We ran MN12-SX on Mo2Si2C (P6_3/mmc, hexagonal) and found that its calculated band gap is 0.00 eV.